Computed values

compound	space group	case	functional	remark	work function [eV]
Sc3Ru2Co	Cmmm	(010) surface, 13.3 Å film	HSE	-	4.08
MoNb₈V₂	-	(100) surface slab, approximately 8 Å thick, indexed in the ordered unit cell, with Ti on the outermost V sites	r²SCAN	-	3.59
BaGaPd₂Sb	P4/nmm	(100) surface plane, 4.6 Å thin film	HSE	-	3.09
TiVCrMn	F-43m	(110) surface, 4.1 Å film	GGA-PBEsol	-	4.47
AlGa₂La₄	R3̄m	(101̄1) surface plane, 8.8 Å thin film	GGA-PBEsol	-	2.84
GePt₂Sr	P6₃/mmc	(112̄0) surface plane, 10.8 Å thin film	GGA-PBEsol	-	3.92
AgCu₃Ru₂	Amm2	(010) surface plane, 3.8 Å thin film	HISS	-	4.22
Ti5AlSb2	I4/mcm	(101) surface, 9.2 Å film	r²SCAN	-	3.86
Al₆Cu₅Rh	Cmmm	(010) surface plane, 12.6 Å thin film	r²SCAN	-	4.71
PSc₂Te₂	R3̄m	nanosheet, thickness of 3 layers	r2SCAN-L	-	5.58
Al₃Pt₂Sr₂	C2/m	(100) surface plane, 14.6 Å thin film	r²SCAN	-	2.99
Co2Ni3Al2	C2/m	(100) surface, 11.2 Å film	HSE	doubtful	4.06
IrNi₅Zn₄	P4/mmm	(101) surface plane, 7.8 Å thin film	r²SCAN	-	4.31
AuPd₂Zr	I4/mmm	(100) surface plane, 4.0 Å thin film	HSE	-	4.51
CoTi₄Zn₃	P4/mmm	(110) surface plane, 4.3 Å thin film	r²SCAN	doubtful	4.28
NiRh	I4₁/amd	(100) surface plane, 9.0 Å thin film	r²SCAN	doubtful: the cells may be in different spin or electronic states, so their differences needn't come from the stated change	5.06